Task: estimate the r2SCAN meta-GGA result for cubic LiBa₂PtO₆ (space group Fm3̄m, No. 225).
Answer: atomic volume 13.4 Å³ per atom

Q: What does r2SCAN meta-GGA give for BaTiS3 (space group P21)?
A: The net magnetization is 0.00 Bohr magnetons per atom.

Task: estimate the r2SCAN+U result for orthorhombic iron titanium trioxide (space group Immm, No. 71).
Answer: computed energy band gap 1.52 eV

Q: What does r2SCAN+rVV10 give for monoclinic PdTa₂S₆ (space group C2/m, No. 12)?
A: The density is 6.25 g/cc, the ΔE vs. competing phases is -29 meV atom⁻¹ and the cohesion energy is 5.38 eV atom⁻¹.

Q: What does HSE06 hybrid DFT give for K3Au3Bi2 (space group P-3m1)?
A: The computed energy band gap is 1.75 eV.

Q: What does r2SCAN+rVV10 give for triclinic ZrCCl₈ (space group P1̄, No. 2)?
A: The crystal lattice energy is 142.4 kJ/mol.

Q: What does r2SCAN+D4 give for triclinic tellurium chloropentafluoride (space group P1̄, No. 2)?
A: The net magnetization is 0.00 Bohr magnetons per atom.

Q: What does r2SCAN meta-GGA give for hexagonal NaSrAs (space group P6̄2m, No. 189)?
A: The density is 3.80 g/cc and the cohesion energy is 2.98 eV atom⁻¹.

Task: estimate the r2SCAN+rVV10 result for tetragonal BaS·2H₂O (space group P4mm, No. 99).
Answer: computed Eg^dir 4.13 eV

Task: estimate the r2SCAN+rVV10 result for cubic potassium iodide (space group Fm3̄m, No. 225).
Answer: E_f -1.69 eV atom⁻¹
As measured, it has a formation enthalpy of -78.3 kcal/mol, or -1.7 eV/atom (NaCl type, 298 K).

Task: estimate the r2SCAN meta-GGA result for hexagonal Zr₂TiBi₃ (space group P6₃/mmc, No. 194).
Answer: E_f -0.36 eV atom⁻¹

Task: estimate the DFT (PBE) result for tetragonal Ca₅Ga₃ (space group I4/mcm, No. 140).
Answer: E_f -0.38 eV atom⁻¹

Q: What does HSE06 hybrid DFT give for LuAlO3 (space group R-3c)?
A: The E_f is -3.38 eV atom⁻¹.

Task: estimate the r2SCAN+rVV10 result for rhombohedral nickel(II) tellurite (space group R3̄, No. 148).
Answer: density 5.50 g/cc and cohesion energy 4.35 eV atom⁻¹

Q: What does r2SCAN+U+rVV10 give for Mn(HCO3)2 (space group C2/c)?
A: The density is 3.01 g/cc.

Task: estimate the r2SCAN+rVV10 result for tetragonal SrSe·2H₂O (space group P4mm, No. 99).
Answer: E_f -1.39 eV atom⁻¹

Q: What does r2SCAN+rVV10 give for hexagonal perovskite rubidium magnesium hydride (space group P6₃/mmc, No. 194)?
A: The atomic volume is 14.1 Å³ per atom.

Task: estimate the r2SCAN meta-GGA result for tetragonal BaHgF₄ (space group I4/mcm, No. 140).
Answer: density 6.42 g/cc, ΔE vs. competing phases 26 meV atom⁻¹ and cohesion energy 3.88 eV atom⁻¹

Task: estimate the rev-vdW-DF2 result for triclinic RbAs₄O₆F (space group P1, No. 1).
Answer: density 3.84 g/cc and ΔE vs. competing phases 49 meV atom⁻¹

Task: estimate the DFT (PBE) result for monoclinic Pd₇Se₂ (space group P2₁/c, No. 14).
Answer: density 10.31 g/cc, ΔE vs. competing phases 14 meV atom⁻¹, cohesion energy 3.63 eV atom⁻¹ and D(EF) 0.54 per eV per atom

Q: What does HSE06 hybrid DFT give for triclinic Sr(NO₂)₂ (space group P1̄, No. 2)?
A: The computed energy band gap is 4.46 eV.

Q: What does DFT (PBE) give for hexagonal YSc (space group P6̄m2, No. 187)?
A: The density is 3.87 g/cc, the ΔE vs. competing phases is 49 meV atom⁻¹, the cohesion energy is 4.10 eV atom⁻¹ and the D(EF) is 2.03 per eV per atom.

Task: estimate the r2SCAN+rVV10 result for rhombohedral BiFeO3 (space group R3c).
Answer: computed energy band gap 1.89 eV

Task: estimate the r2SCAN meta-GGA result for tetragonal MnCo₄Ga₂Al (space group I4/mmm, No. 139).
Answer: K0 183 GPa